Computed values

With r²SCAN on r²SCAN+rVV10 geometries, we obtain for a free-standing (110) slab of monoclinic (P21/c) ZrO2 with 8 cation layers (after adsorption of 1 HF per 39 Å² on each of the two surfaces) (remark: not checked against measurements; sensitive to the arrangement of H) an absolute vacuum-level difference between the two surfaces of 0.00 eV.
Calculations on a freestanding HfO2 membrane with (100) faces and 4 cation layers, derived from the polar oIII polymorph (Pca2_1) (c-axis polarization, 2 H2O added to each side of the slab, in-plane cell area 25 Å²) with r²SCAN+rVV10 (remark: not checked against measurements; sensitive to the arrangement of H) yield an absolute vacuum-level difference between the two surfaces of 0.00 eV and an IP − IP_bare (each from the bulk valence band edge and averaged over both faces) of -2.07 eV.
With r²SCAN on r²SCAN+rVV10 geometries, we obtain for a slab model of the tetragonal Hf0.5Zr0.5O2 (101) surface (P42/nmc, free-standing, 6 cation layers) (2 H2O adsorbed on each side of the slab per 45 Å² cell, Hf and Zr on alternating planes, indexed to a 3.6 × 3.6 × 5.2 Å bulk cell) (remark: not checked against measurements; sensitive to the arrangement of H) an absolute vacuum-level difference between the two surfaces of 0.16 eV.
Calculations on a free-standing TiO2(001) thin film (rutile, P42/mnm, 10 cation layers) (2×2 supercell, 4 HCl adsorbed on each surface per 84 Å² cell) with PBEsol on r²SCAN+rVV10 geometries (remark: not checked against measurements; sensitive to the arrangement of H) yield an absolute vacuum-level difference between the two surfaces of 0.02 eV.